An O atom (bonded to 3 Ga; 3.26 Å from the defect) at interstitial H (charge +1; as a hydroxyl; nearest metals Ga at 2.4 Å, Ga at 2.5 Å, Ga at 2.7 Å, Ga at 3.0 Å and Ga at 3.5 Å) in Ga2O3 in the amorphous phase was studied in LAK on r²SCAN geometries (remark: such values missed their lab check; a learned potential made the glass; includes a lasting rearrangement of the glass), where its C_Q(¹⁷O) equals 4.36 MHz.

Within HSE06 on r²SCAN geometries, an O atom (bonded to 2 In and 2 Zn; 3.22 Å from the defect) at an O vacancy holding two H (charge 0; as one H on metal and a hydroxyl; the missing O was bonded to 3 In; nearest metals In at 2.0 Å, In at 2.2 Å, In at 2.3 Å, Zn at 3.0 Å and In at 3.2 Å) in InGaZnO4 in the amorphous phase (remark: such values missed their lab check; a learned potential made the glass; includes a lasting rearrangement of the glass; the sign means little, as η is near 1) is found to have a C_Q(¹⁷O) of -1.98 MHz.

An O atom (bonded to 1 In and 4 Zn; 3.98 Å from the defect) at interstitial H (charge -1; as a hydroxyl; nearest metals Zn at 2.2 Å, Zn at 2.5 Å, Zn at 2.6 Å, In at 2.8 Å and In at 2.9 Å) in amorphous indium zinc oxide with an atomic In:Zn ratio of 1:2 was studied in LAK on r²SCAN geometries (remark: such values missed their lab check; a learned potential made the glass; it may ionize in a larger cell; metals trap two of the electrons, and in HSE06 such forms are almost never as stable as charge +1), where its C_Q(¹⁷O) equals 1.29 MHz.

An O atom (bonded to 1 In and 2 Ga; 2.63 Å from the defect) at an O vacancy holding one H (charge +1; as H on metal; the missing O was bonded to 3 In and 1 Ga; nearest metals Ga at 1.9 Å, In at 2.3 Å, In at 2.6 Å, In at 2.7 Å and Ga at 3.6 Å) in amorphous indium gallium oxide with an atomic In:Ga ratio of 1:1 was studied in LAK on r²SCAN geometries (remark: such values missed their lab check; a learned potential made the glass), where its C_Q(¹⁷O) equals 4.32 MHz.

Within r²SCAN with semicore states, an O atom (bonded to 3 In and 1 Ga at 1.99 to 2.16 Å) in amorphous indium gallium oxide with an atomic In:Ga ratio of 1:2 (defect-free, quenched sample 6) (remark: such values missed their lab check; a learned potential made the glass) is found to have a C_Q(¹⁷O) of 2.73 MHz.

Within r2SCAN meta-GGA, an O atom (bonded to 2 In and 2 Zn; 3.54 Å from the defect) at an O vacancy holding one H (charge -1; as H on metal; the missing O was bonded to 2 In and 2 Zn; nearest metals Zn at 1.7 Å, In at 1.9 Å, Zn at 2.2 Å, In at 2.4 Å and Zn at 3.3 Å) in amorphous In-Ga-Zn-O (In:Ga:Zn = 3:1:1) (remark: such values missed their lab check; a learned potential made the glass; it may ionize in a larger cell; metals trap two of the electrons, and in HSE06 such forms are almost never as stable as charge +1; the sign means little, as η is near 1) is found to have a C_Q(¹⁷O) of 2.89 MHz and an EFG tensor asymmetry of 0.94.

An O atom (bonded to 3 Ga; 3.17 Å from the defect) at interstitial H (charge -1; as a hydroxyl; nearest metals Ga at 2.4 Å, Zn at 2.4 Å, Ga at 2.5 Å, Ga at 2.5 Å and In at 2.8 Å) in amorphous In-Ga-Zn-O (In:Ga:Zn = 1:4:1) was studied in r2SCAN meta-GGA (remark: such values missed their lab check; a learned potential made the glass; metals trap two of the electrons, and in HSE06 such forms are almost never as stable as charge +1), where its C_Q(¹⁷O) equals 5.39 MHz and its EFG tensor asymmetry equals 0.19.

Within r²SCAN with semicore states, an O atom (bonded to 1 Ga and 3 Zn at 1.88 to 2.09 Å) in amorphous gallium zinc oxide with an atomic Ga:Zn ratio of 1:1 (defect-free, quenched sample 6) (remark: such values missed their lab check; a learned potential made the glass) is found to have a C_Q(¹⁷O) of -2.66 MHz.

Within r2SCAN meta-GGA, an O atom (bonded to 2 In and 1 Ga; 1.74 Å from the defect) at interstitial H (charge +1; as a hydroxyl; nearest metals Ga at 2.7 Å, Ga at 2.7 Å, In at 2.8 Å, In at 2.8 Å and In at 3.0 Å) in amorphous In-Ga-Zn oxide (In:Ga:Zn = 4:1:1) (remark: such values missed their lab check; a learned potential made the glass) is found to have a C_Q(¹⁷O) of 3.81 MHz and an EFG tensor asymmetry of 0.56.

Within r2SCAN meta-GGA, an O atom (bonded to 1 In and 3 Zn; 2.70 Å from the defect) at an O vacancy (charge 0; the missing O was bonded to 1 In and 2 Zn; nearest metals Zn at 1.7 Å, In at 1.8 Å, Zn at 2.4 Å, In at 3.5 Å and In at 3.5 Å) in amorphous In-Zn oxide (In:Zn = 2:1) (remark: such values missed their lab check; a learned potential made the glass; includes a lasting rearrangement of the glass; the sign means little, as η is near 1) is found to have a C_Q(¹⁷O) of 4.02 MHz and an EFG tensor asymmetry of 0.91.

An O atom (bonded to 1 In and 2 Ga at 1.84 to 2.15 Å) in amorphous In-Ga-Zn-O (In:Ga:Zn = 2:3:1) (defect-free, quenched sample 5) was studied in LAK on r²SCAN geometries (remark: such values missed their lab check; a learned potential made the glass), where its C_Q(¹⁷O) equals 4.64 MHz.

An O atom (bonded to 2 In and 2 Zn; 3.25 Å from the defect) at an O vacancy (charge +2; the missing O was bonded to 1 In, 1 Ga and 2 Zn; nearest metals Zn at 2.2 Å, Ga at 2.3 Å, Zn at 2.4 Å, In at 2.6 Å and Zn at 3.4 Å) in amorphous In-Ga-Zn-O (In:Ga:Zn = 2:1:3) was studied in LAK on r²SCAN geometries (remark: such values missed their lab check; a learned potential made the glass), where its C_Q(¹⁷O) equals -2.25 MHz.

An O atom (bonded to 1 Ga and 3 Zn; 3.63 Å from the defect) at interstitial H (charge +1; as a hydroxyl; nearest metals Zn at 2.4 Å, Zn at 2.5 Å, Zn at 2.5 Å, Zn at 2.6 Å and Zn at 2.6 Å) in amorphous gallium zinc oxide with an atomic Ga:Zn ratio of 1:5 was studied in HSE06 on r²SCAN geometries (remark: such values missed their lab check; a learned potential made the glass), where its C_Q(¹⁷O) equals -2.65 MHz.

Within r2SCAN meta-GGA, an O atom (of a hydroxyl; neighbours In at 2.11 Å (which has 5 O), Ga at 2.15 Å (5 O), In at 2.33 Å (6 O); H at 0.982 Å; 0.98 Å from the defect) at interstitial H (charge -1; as a hydroxyl; nearest metals Ga at 2.4 Å, Ga at 2.5 Å, In at 2.6 Å, In at 2.9 Å and Ga at 3.3 Å) in amorphous In-Ga-Zn-O (In:Ga:Zn = 3:2:1) (remark: such values missed their lab check; a learned potential made the glass; metals trap two of the electrons, and in HSE06 such forms are almost never as stable as charge +1) is found to have a C_Q(¹⁷O) of -5.76 MHz and an EFG tensor asymmetry of 0.60.

Within LAK on r²SCAN geometries, an O atom (bonded to 2 In and 1 Ga; 3.56 Å from the defect) at an O vacancy holding one H (charge +1; as H on metal; the missing O was bonded to 1 In and 2 Ga; nearest metals Ga at 1.6 Å, Ga at 2.0 Å, In at 2.5 Å, Ga at 3.3 Å and Ga at 3.6 Å) in amorphous indium gallium oxide with an atomic In:Ga ratio of 1:5 (remark: such values missed their lab check; a learned potential made the glass) is found to have a C_Q(¹⁷O) of 5.81 MHz.

An O atom (bonded to 1 Ga and 2 Zn; 3.02 Å from the defect) at an O vacancy (charge +2; the missing O was bonded to 3 Ga and 1 Zn; nearest metals Ga at 2.4 Å, Ga at 2.4 Å, Ga at 2.5 Å, Zn at 2.7 Å and Zn at 3.0 Å) in amorphous Ga-Zn oxide (Ga:Zn = 2:1) was studied in HSE06 on r²SCAN geometries (remark: such values missed their lab check; a learned potential made the glass; includes a lasting rearrangement of the glass), where its C_Q(¹⁷O) equals 5.55 MHz.

An O atom (bonded to 1 Ga and 2 Zn at 1.85 to 1.97 Å) in amorphous gallium zinc oxide with an atomic Ga:Zn ratio of 5:1 (defect-free, quenched sample 6) was studied in LAK on r²SCAN geometries (remark: such values missed their lab check; a learned potential made the glass; the sign means little, as η is near 1), where its C_Q(¹⁷O) equals 4.17 MHz.

Within r²SCAN with semicore states, an O atom (bonded to 1 Ga and 3 Zn at 1.88 to 2.20 Å) in amorphous Ga-Zn oxide (Ga:Zn = 1:2) (defect-free, quenched sample 3) (remark: such values missed their lab check; a learned potential made the glass) is found to have a C_Q(¹⁷O) of 2.86 MHz.

An O atom (bonded to 2 In and 1 Ga; 3.72 Å from the defect) at an O vacancy holding one H (charge -1; as H on metal; the missing O was bonded to 2 In and 2 Ga; nearest metals In at 1.9 Å, Ga at 1.9 Å, Ga at 2.1 Å, In at 2.6 Å and Ga at 3.5 Å) in amorphous indium gallium oxide with an atomic In:Ga ratio of 2:1 was studied in r2SCAN meta-GGA (remark: such values missed their lab check; a learned potential made the glass; metals trap two of the electrons, and in HSE06 such forms are almost never as stable as charge +1), where its C_Q(¹⁷O) equals 4.77 MHz and its EFG tensor asymmetry equals 0.13.

An O atom (bonded to 1 Ga and 3 Zn; 3.89 Å from the defect) at an O vacancy with one H 2.5 Å away (charge -1; as H on metal; the missing O was bonded to 1 Ga and 2 Zn; the metals nearest to the vacant site are Zn at 1.3 Å, Ga at 1.7 Å, Ga at 2.8 Å, Zn at 2.9 Å and Zn at 3.4 Å) in amorphous In-Ga-Zn-O (In:Ga:Zn = 1:3:6) was studied in LAK on r²SCAN geometries (remark: such values missed their lab check; a learned potential made the glass; metals trap two of the electrons, and in HSE06 such forms are almost never as stable as charge +1), where its C_Q(¹⁷O) equals 2.92 MHz.

An O atom (bonded to 3 In and 1 Zn; 2.93 Å from the defect) at an O vacancy (charge 0; the missing O was bonded to 4 In; nearest metals In at 1.9 Å, In at 1.9 Å, In at 2.3 Å, In at 2.4 Å and In at 3.8 Å) in amorphous indium zinc oxide with an atomic In:Zn ratio of 5:1 was studied in r2SCAN meta-GGA (remark: such values missed their lab check; a learned potential made the glass; it may ionize in a larger cell), where its C_Q(¹⁷O) equals 2.64 MHz and its EFG tensor asymmetry equals 0.75.

An O atom (bonded to 2 In and 2 Zn; 3.02 Å from the defect) at an O vacancy (charge +2; the missing O was bonded to 2 In and 2 Zn; nearest metals In at 2.4 Å, In at 2.7 Å, Zn at 2.7 Å, Zn at 2.7 Å and Zn at 2.7 Å) in amorphous In-Zn oxide (In:Zn = 1:1) was studied in LAK on r²SCAN geometries (remark: such values missed their lab check; a learned potential made the glass), where its C_Q(¹⁷O) equals -1.90 MHz.

Within r2SCAN meta-GGA, an O atom (bonded to 3 In and 1 Ga; to 2 In and 1 Ga without the defect; 3.45 Å from the defect) at an O vacancy (charge +2; the missing O was bonded to 2 In, 1 Ga and 1 Zn; nearest metals In at 2.3 Å, In at 2.5 Å, Ga at 2.5 Å, Zn at 2.5 Å and In at 3.3 Å) in amorphous In-Ga-Zn oxide (In:Ga:Zn = 1:2:1) (remark: such values missed their lab check; a learned potential made the glass) is found to have a C_Q(¹⁷O) of 2.74 MHz and an EFG tensor asymmetry of 0.64.

An O atom (bonded to 3 In; 3.78 Å from the defect) at interstitial H (charge +1; as a hydroxyl; nearest metals Zn at 2.4 Å, Ga at 2.4 Å, In at 2.4 Å, In at 2.5 Å and Zn at 2.6 Å) in amorphous In-Ga-Zn-O (In:Ga:Zn = 5:1:3) was studied in HSE06 on r²SCAN geometries (remark: such values missed their lab check; a learned potential made the glass), where its C_Q(¹⁷O) equals 4.79 MHz.

An O atom (bonded to 2 Ga and 1 Zn; 3.49 Å from the defect) at interstitial H (charge +1; as a hydroxyl; nearest metals Ga at 2.4 Å, Zn at 2.6 Å, Ga at 2.7 Å, Ga at 2.9 Å and Zn at 3.0 Å) in amorphous In-Ga-Zn-O (In:Ga:Zn = 1:3:2) was studied in HSE06 on r²SCAN geometries (remark: such values missed their lab check; a learned potential made the glass), where its C_Q(¹⁷O) equals 6.16 MHz.